Computed values

CdHgSSe (11-20) [R3m], slab thickness = 4.3 Å by HSE06 => ionization potential 6.25 eV
B2NP, (11-20)-oriented slab, ~7 Å thick, indexed on the ordered crystal's axes, outermost P replaced by As by r2SCAN+D4 => ionization potential 5.01 eV
alpha-quartz silica (0001) [P3221], slab thickness = 9.2 Å by HSE06@PBE => ionization potential 9.77 eV [measured: SiO2 (amorphous): ionisation energy 9.4 eV]
CuP2 (copper diphosphide) [P21/c], (110) surface plane, slab thickness = 3.5 Å by r2SCAN => ionization potential 4.97 eV
gamma-gallium selenide [R3m], freestanding sheet, 1L nanosheet by r2SCAN+D3(BJ) => ionization potential 6.14 eV [measured: GaSe (phase not stated): ionisation energy 5.4 eV]
BiSb3Se2Te4 [Pm], sheet, 1 layer by PBE+D3(BJ) (remark: doubtful) => ionization potential 4.94 eV
ordered Hf0.5Zr0.5O2 (110) [I41/a], slab thickness = 3.6 Å by PBEsol => ionization potential 6.13 eV
Pb2Pt2S3Se5, freestanding sheet by PBE (remark: doubtful) => ionization potential 5.73 eV